First-principles data

Task: estimate the r2SCAN+rVV10 result for C9H14EuN3O10S3 [P-1].
Answer: nearest-neighbour H–O distance 0.97 Å, nearest-neighbour H–C distance 1.09 Å, nearest-neighbour C–O distance 1.25 Å, nearest-neighbour N–C distance 1.33 Å, nearest-neighbour C–S distance 1.74 Å and nearest-neighbour Eu–O distance 2.34 Å

Q: What does r2SCAN give for La3Ni2Cu3 [Cmcm]?
A: The Vzz(Ni) is -4.99 ×10²¹ V/m², the EFG asymmetry parameter η at the Ni site is 1, the Ni quadrupolar coupling magnitude is 19.5 MHz and the highest NQR transition frequency for Ni is 11.3 MHz.

Q: What does r2SCAN shifted to the HSE06 gap + SOC give for CdPuO4(OH)2 [P1]?
A: The calculated E_onset − Eg is 0.02 eV, the lowest photon energy with direct absorption coefficient α_dir ≥ 10 μm⁻¹ is 2.59 eV, the direct-transition absorption coefficient α(589 nm) is 0.00 per μm and the maximum theoretical PV efficiency for a 0.5-micrometer-thick absorber (direct absorption only) is 14.5 %.

Q: What does r2SCAN give for CsPd2Hg [R-3m]?
A: The interband part of Im ε(ω) at a photon energy of 3 eV is 4.4 and the interband part of Im ε(ω) at a photon energy of 5 eV is 3.1.